Q: What does LAK give for La2NbO6Sr in R-3 (remark: doubtful: it includes the strain energy of another functional's geometry)?
A: The ΔEf is -3.3 eV/atom.